Relaxed structures from a DFT study of an N vacancy near the interface of SiO2 on GaN(1-100)

They can include metastable forms and reference structures, such as a clean host or a free molecule. Learned potentials proposed many of the starting structures, and made any amorphous part.

A periodic cell (Ga160H8N159O140Si70, net moment 1 μB), relaxed in HSE06:
537
Lattice="12.7344 10.3688 0 -12.7344 10.3688 0 -0.7418 0.9081 25.2844" pbc="T T T"
N -1.842 4.702 0.418
N -1.838 15.072 0.42
Ga -1.83 2.728 0.596
N 4.579 4.838 0.641
Ga -1.805 7.935 0.648
Ga 1.392 8.044 0.608
N -1.883 9.89 0.648
N -11.271 10.036 0.606
N 1.464 10.035 0.606
Ga -1.828 13.098 0.597
N 4.572 15.205 0.634
Ga 1.394 18.414 0.609
Ga 1.405 2.795 0.691
N -5.024 4.608 0.701
N 1.397 4.747 0.672
Ga -5.002 8.018 0.692
Ga 7.741 8.018 0.699
N 10.852 9.889 0.651
Ga 1.405 13.163 0.691
N -5.018 14.979 0.703
N 1.396 15.115 0.676
Ga -1.8 18.303 0.657
Ga -8.184 8.056 0.809
Ga 4.555 8.058 0.807
N -8.112 10.011 0.832
N 4.623 10.013 0.832
Ga -8.139 13.249 0.808
Ga 4.593 13.248 0.808
N -5.037 9.987 0.907
N 7.697 9.987 0.909
Ga -5.001 13.066 0.944
Ga 7.73 13.064 0.942
Ga -0.214 0.237 1.499
Ga -3.4 5.362 1.54
Ga -0.253 5.424 1.466
Ga -0.215 10.607 1.497
Ga -3.394 15.732 1.547
Ga -0.251 15.792 1.474
N -0.224 2.187 1.574
Ga 2.97 5.48 1.594
N -3.398 7.311 1.616
N -0.188 7.376 1.581
N -0.223 12.557 1.577
Ga 2.968 15.848 1.599
N -3.39 17.68 1.63
N -0.183 17.745 1.592
Ga -6.566 5.424 1.654
Ga 6.175 5.426 1.656
N -6.576 7.368 1.688
N 2.922 7.421 1.668
N 6.163 7.369 1.687
Ga -9.747 10.65 1.694
Ga -3.388 10.582 1.722
Ga 9.347 10.58 1.724
Ga 2.987 10.651 1.694
N -3.329 12.526 1.727
N 9.403 12.524 1.724
N -9.751 12.6 1.685
N 2.982 12.601 1.688
N 2.919 17.789 1.677
Ga -6.586 10.636 1.839
Ga 6.147 10.636 1.84
N -6.619 12.574 1.836
N 6.112 12.575 1.836
N -0.233 4.783 3.342
Ga -0.226 2.82 3.412
N -3.393 4.772 3.411
N 2.974 4.808 3.431
Ga -0.208 8.006 3.412
N -0.208 9.971 3.374
Ga -0.224 13.191 3.417
N -3.385 15.143 3.421
N -0.229 15.154 3.353
N 2.971 15.178 3.438
Ga -0.202 18.373 3.427
N -0.207 20.338 3.376
Ga -3.366 2.82 3.518
Ga 2.969 2.852 3.502
Ga -9.793 8.022 3.505
Ga -6.578 7.997 3.525
Ga -3.393 7.971 3.452
Ga 2.945 8.024 3.493
Ga 6.163 7.999 3.522
Ga 9.351 7.969 3.469
N -3.384 9.929 3.523
N 9.35 9.927 3.526
N -9.768 9.98 3.501
N 2.966 9.982 3.5
Ga -3.362 13.191 3.522
Ga 2.966 13.222 3.507
N -6.577 15.169 3.495
N 6.15 15.169 3.495
N -6.585 9.947 3.611
N 6.147 9.949 3.613
Ga -6.583 13.22 3.609
Ga 6.147 13.22 3.61
Ga -1.795 5.417 4.332
Ga 1.351 5.425 4.324
Ga -1.788 15.786 4.349
Ga 1.352 15.794 4.343
N -1.775 2.176 4.404
N 1.356 2.202 4.372
Ga -4.968 5.42 4.389
Ga 4.55 5.441 4.395
N -8.195 7.386 4.428
N -4.972 7.365 4.42
N -1.789 7.366 4.362
N 1.355 7.375 4.385
N 4.544 7.387 4.414
N 7.764 7.365 4.424
Ga -11.382 10.615 4.369
Ga -1.772 10.593 4.377
Ga 1.352 10.616 4.368
Ga 10.962 10.588 4.38
N -1.772 12.549 4.412
N -4.958 12.555 4.449
N 1.356 12.572 4.382
N 7.773 12.554 4.448
Ga -4.964 15.79 4.393
Ga 4.546 15.808 4.404
N -1.777 17.736 4.391
N 1.356 17.746 4.415
Ga -8.194 10.614 4.458
Ga -4.964 10.595 4.454
Ga 4.538 10.615 4.461
Ga 7.769 10.595 4.456
N -8.196 12.569 4.456
N 4.535 12.57 4.461
Ga -1.799 2.824 6.228
Ga 1.362 2.832 6.208
N -4.976 4.784 6.23
N -1.809 4.778 6.181
N 1.363 4.785 6.174
N 4.563 4.792 6.231
Ga -1.799 8.009 6.198
Ga 1.368 8.008 6.214
N -11.366 9.974 6.211
N -1.785 9.963 6.219
N 1.366 9.964 6.207
N 10.948 9.961 6.223
Ga -1.791 13.193 6.239
Ga 1.362 13.195 6.223
N -4.972 15.154 6.235
N -1.797 15.151 6.202
N 1.364 15.153 6.195
N 4.557 15.159 6.242
Ga -1.781 18.375 6.236
Ga -8.188 8.016 6.269
Ga -4.977 8.008 6.258
Ga 4.552 8.017 6.254
Ga 7.756 8.007 6.262
N -8.188 9.968 6.274
N -4.973 9.96 6.277
N 4.541 9.966 6.278
N 7.755 9.959 6.279
Ga -8.18 13.209 6.27
Ga -4.966 13.199 6.272
Ga 4.548 13.203 6.279
Ga 7.763 13.198 6.271
Ga 1.371 18.385 6.25
N -0.217 2.192 7.145
Ga -3.379 5.418 7.146
Ga -0.226 5.418 7.11
Ga 2.951 5.43 7.111
N -0.222 7.364 7.117
N -9.785 12.57 7.142
Ga -0.216 15.792 7.148
Ga 2.95 15.798 7.139
N -6.585 7.376 7.168
N -3.367 7.371 7.152
N 2.954 7.377 7.156
N 6.143 7.377 7.168
Ga -9.786 10.612 7.159
Ga -6.582 10.607 7.16
Ga -3.369 10.603 7.157
Ga -0.203 10.589 7.158
Ga 2.938 10.59 7.17
Ga 6.146 10.604 7.166
Ga 9.36 10.602 7.157
N -0.215 12.547 7.16
N 2.947 12.549 7.154
N -6.571 12.565 7.163
N -3.377 12.559 7.184
N 6.16 12.561 7.166
N 9.354 12.559 7.179
Ga -6.571 15.795 7.15
Ga -3.377 15.787 7.156
Ga 6.163 15.793 7.152
N -3.371 17.74 7.16
N -0.199 17.745 7.201
N 2.952 17.751 7.201
Ga -0.207 20.974 7.152
Ga -0.223 2.842 8.967
N -3.378 4.788 8.991
N -0.225 4.803 8.961
N 2.947 4.818 8.953
Ga -6.58 8.017 9.006
Ga -3.334 8.013 8.983
Ga -0.113 7.953 8.968
Ga 2.871 7.97 9.029
Ga 6.114 8.012 9.008
N -0.187 9.92 8.991
N 2.93 9.924 9.005
N -9.777 9.975 8.986
N -6.585 9.968 8.982
N -3.37 9.967 8.989
N 6.134 9.961 8.988
N 9.35 9.972 8.989
Ga -9.781 13.219 8.961
Ga -6.569 13.213 8.99
Ga -3.387 13.198 9.023
Ga -0.221 13.197 8.984
Ga 2.956 13.196 8.974
Ga 6.16 13.203 8.994
Ga 9.341 13.204 9.015
N -6.571 15.167 8.992
N -3.382 15.151 8.999
N -0.22 15.156 8.991
N 2.955 15.157 8.971
N 6.172 15.159 8.992
Ga -3.374 18.384 8.99
N -0.203 20.337 8.984
Ga -0.18 18.387 9.052
Ga 2.96 18.397 9.054
N 1.366 2.189 9.846
Ga 1.359 5.56 9.833
N -1.799 2.208 9.929
Ga -4.961 5.407 9.932
Ga -1.799 5.414 9.942
Ga 4.548 5.446 9.876
N -4.947 7.362 9.856
N -1.717 7.369 9.943
N 7.745 7.362 9.863
Ga -11.354 10.59 9.927
Ga -8.182 10.603 9.9
Ga -4.99 10.624 9.87
Ga -1.773 10.588 9.909
Ga 4.536 10.568 9.916
Ga 7.732 10.621 9.873
Ga 10.947 10.614 9.899
N 1.367 12.531 9.868
N 4.559 12.537 9.867
N -8.174 12.568 9.86
N -4.994 12.582 9.949
N -1.795 12.555 9.939
N 7.739 12.58 9.948
Ga -4.97 15.776 9.935
Ga -1.804 15.782 9.949
Ga 1.371 15.822 9.905
Ga 4.559 15.809 9.872
N -1.783 17.737 9.944
N -8.178 7.392 9.974
N 4.492 7.394 9.985
Ga 1.373 10.561 9.963
N 1.403 17.769 10.072
Ga 1.373 2.92 11.606
Ga -4.945 8.037 11.643
Ga 1.376 13.235 11.642
N 4.556 4.82 11.678
N 1.358 4.913 11.653
Ga 7.767 8.036 11.652
N -11.343 9.94 11.747
N -8.201 9.969 11.718
N -5.01 9.982 11.667
N -1.778 9.956 11.728
N 4.533 9.961 11.741
N 7.725 9.982 11.672
N 10.957 9.961 11.712
Ga -8.186 13.233 11.661
Ga 4.556 13.212 11.664
N 1.364 15.2 11.713
N 4.565 15.171 11.673
Ga -1.79 2.86 11.766
N -4.941 4.781 11.793
N -1.824 4.808 11.795
Ga -8.154 8.033 11.838
Ga -1.738 8.01 11.778
N 1.383 9.939 11.798
Ga -5.022 13.208 11.811
Ga -1.791 13.216 11.775
Ga 7.716 13.207 11.81
N -4.948 15.151 11.796
N -1.826 15.166 11.8
Ga -1.769 18.381 11.763
Ga 4.549 8.026 11.879
Ga 1.419 18.389 12.004
Ga 1.511 8.021 12.223
N -9.799 12.622 12.496
N 2.954 12.604 12.525
N -0.157 2.165 12.591
Ga 2.98 5.468 12.648
N -6.477 7.338 12.596
N 6.248 7.34 12.63
N -3.392 7.43 12.647
Ga -3.407 10.584 12.583
Ga 9.334 10.59 12.577
N -3.397 12.518 12.633
N -0.165 12.523 12.62
N 9.344 12.523 12.627
Ga 6.151 15.75 12.644
Ga 2.988 15.784 12.646
N -3.403 17.798 12.639
Ga -0.208 5.398 12.737
Ga 6.141 10.546 12.67
Ga -9.775 10.636 12.702
Ga -6.6 10.553 12.655
Ga -0.21 10.55 12.717
Ga 2.973 10.631 12.738
N -6.648 12.518 12.719
N 6.095 12.512 12.723
Ga -0.209 15.743 12.742
Ga -6.588 15.756 12.651
Ga -0.193 20.929 12.676
Ga -3.386 5.448 12.811
Ga -3.389 15.816 12.809
N -0.231 17.699 12.893
N -0.254 7.334 12.965
N 3.107 17.743 13.094
N 3.199 7.372 13.264
H -3.366 12.788 13.616
H 9.375 12.79 13.611
O 2.825 4.467 14.121
Si -9.861 13.254 14.138
O 2.888 14.828 14.15
Si 0.038 2.772 14.224
O -0.182 4.35 14.223
Si -6.36 7.972 14.24
O -6.64 9.54 14.173
O 6.122 9.543 14.193
O -3.572 9.781 14.18
O 9.198 9.788 14.175
H -9.836 10.308 14.187
H 2.914 10.279 14.22
Si 0.041 13.146 14.246
Si 2.898 13.245 14.164
O -0.18 14.725 14.248
O -6.756 14.785 14.175
O 5.995 14.783 14.172
Si -3.485 18.564 14.241
O -0.206 19.992 14.247
Si 6.411 7.976 14.277
Si -3.515 8.189 14.255
O -0.239 9.62 14.295
Si -6.991 13.217 14.323
Si 5.761 13.215 14.327
Si -0.562 18.456 14.498
O -3.289 5.047 14.592
Si -0.605 8.085 14.557
O -3.279 15.414 14.587
O 1.501 2.304 14.766
O 1.511 12.684 14.782
O 4.277 12.737 14.818
O -8.483 12.754 14.797
O -7.52 7.082 14.928
O -4.906 7.609 14.876
O 7.875 7.621 14.889
Si 3.639 17.855 14.875
O -2.102 18.131 14.922
O -1.082 1.942 15.037
Si 3.733 7.458 14.992
O -2.148 7.772 14.981
O 5.314 7.086 15.053
O -1.081 12.319 15.058
O -6.099 12.53 15.445
O 6.672 12.539 15.44
O -9.041 8.918 15.674
O 0.183 17.771 15.746
O 0.162 7.394 15.79
O 3.744 8.908 15.755
O 2.859 16.822 15.834
O 2.941 6.42 15.935
Si -3.382 4.723 16.164
Si -3.39 15.094 16.158
O -4.84 4.151 16.533
O -4.848 14.511 16.499
Si -1.369 2.306 16.581
O -2.359 3.546 16.581
Si -1.373 12.688 16.598
O -2.359 13.932 16.598
Si -5.485 13.086 16.826
Si 7.267 13.082 16.833
O -4.504 11.869 17.148
O 8.248 11.863 17.148
O 0.023 2.733 17.262
O -3.111 5.88 17.256
Si -8.836 9.165 17.28
O 0.023 13.108 17.274
O -3.151 16.256 17.253
Si 0.115 7.592 17.409
Si 3.92 9.176 17.353
O -1.971 11.422 17.397
O 10.775 11.409 17.386
Si 0.1 17.956 17.366
Si 2.79 16.787 17.464
Si 2.819 6.426 17.557
O 0.42 9.166 17.612
O -9.943 10.291 17.64
O 0.395 19.529 17.589
O 2.812 10.308 17.692
O 1.249 16.957 17.919
O 1.265 6.596 17.965
O -9.102 7.71 17.955
O 3.639 7.732 18.048
O -7.452 9.633 18.002
O 5.305 9.645 18.064
O -6.45 13.346 18.078
O 6.293 13.311 18.082
O 3.418 15.468 18.146
O -1.238 7.289 18.212
Si -3.381 11.463 18.19
Si 9.371 11.462 18.19
O -1.252 17.643 18.167
O 3.452 5.12 18.251
Si -11.293 9.989 18.48
Si 1.451 10.003 18.513
Si -2.609 6.548 18.631
Si -2.623 16.921 18.619
Si 0.437 2.509 18.804
O -3.704 10.038 18.791
O 9.037 10.048 18.812
Si 0.429 12.89 18.819
O 1.661 3.457 19.102
O -3.784 7.528 19.138
O -11.922 11.338 19.052
O 0.812 11.353 19.073
O 1.642 13.849 19.127
O -3.786 17.91 19.137
O -3.319 12.613 19.326
O 9.441 12.62 19.318
Si 3.103 14.41 19.341
Si 3.107 4.018 19.391
O -8.574 13.178 19.433
O 4.149 13.195 19.393
Si -6.988 12.937 19.535
Si 5.73 12.939 19.538
Si -7.099 9.858 19.595
O 1.846 9.035 19.717
Si 5.641 9.86 19.659
O 1.849 19.387 19.679
O -0.764 2.946 19.768
Si -4.175 8.917 19.834
O -6.674 11.395 19.832
O -0.787 13.321 19.766
O -2.301 5.613 19.94
Si 8.57 8.924 19.851
O 6.027 11.406 19.898
O -2.311 15.99 19.933
O -5.789 8.991 20.037
O 6.962 9.008 20.088
Si -2.122 2.405 20.427
Si -2.142 12.776 20.428
O -8.413 9.581 20.521
O 4.329 9.544 20.576
O -6.326 13.79 20.748
O 6.385 13.811 20.74
Si -9.808 8.796 20.838
O 3.132 15.074 20.802
O 3.097 4.654 20.866
O 3.293 7.22 20.934
Si 2.922 8.771 20.869
O 3.324 17.625 20.924
O -1.84 11.298 20.968
O 10.905 11.294 20.966
O -4.567 5.336 21.164
O 5.457 5.805 21.236
O -3.308 9.119 21.204
O 9.446 9.111 21.215
O -4.578 15.719 21.159
O 5.484 16.21 21.235
Si -2.968 5.086 21.327
Si -2.978 15.465 21.321
O -2.636 3.506 21.481
O -2.655 13.884 21.477
Si -6.045 15.163 21.548
Si 6.692 15.172 21.546
Si 3.886 16.274 21.531
Si 3.862 5.875 21.553
O -0.676 8.999 21.779
Si -2.02 9.925 21.793
O -0.663 19.369 21.781
Si -2.005 20.293 21.798
O -10.662 9.174 22.145
O 2.065 9.143 22.174
O -2.389 5.763 22.714
O -2.394 16.139 22.71
Si 0.579 9.291 22.8
Si 0.595 19.67 22.794
O 3.479 5.791 23.132
O -12.416 10.884 23.123
O 0.316 10.876 23.126
O 3.486 16.17 23.108
O -6.023 15.054 23.171
O 6.702 15.052 23.169
O -2.211 10.427 23.31
O 10.53 10.429 23.314
O -4.523 11.045 23.834
O 8.213 11.042 23.836
O -7.307 11.076 23.895
O 5.428 11.073 23.897
O -10.104 11.267 23.857
O 2.631 11.266 23.855
O -4.465 6.605 23.956
O -4.461 16.981 23.961
Si -2.86 6.463 24.106
O -7.105 6.818 24.14
O 5.633 6.817 24.14
Si -2.856 16.835 24.108
O 0.539 8.43 24.16
O 0.563 18.809 24.155
Si -5.836 5.854 24.256
Si -2.99 11.405 24.29
Si 9.746 11.403 24.293
Si -11.636 11.663 24.27
Si 1.098 11.659 24.269
Si -5.83 16.225 24.259
O -2.646 2.596 24.372
O 0.789 2.854 24.374
Si 4.044 6.622 24.382
O -2.299 7.921 24.372
O -2.644 12.966 24.372
O 0.788 13.22 24.374
Si 4.039 16.991 24.373
O -2.288 18.29 24.38
O -9.256 8.098 24.529
O 3.485 8.1 24.528
H -5.71 8.738 24.461
H 7.042 8.734 24.469
Si -8.702 11.673 24.51
Si 4.033 11.673 24.509
Si -5.874 11.54 24.55
Si 6.861 11.538 24.551
O -8.655 13.265 24.554
O 4.078 13.265 24.553
O -5.782 13.111 24.666
O 6.951 13.109 24.665
H 0.689 5.989 24.991
H 0.687 16.359 24.995
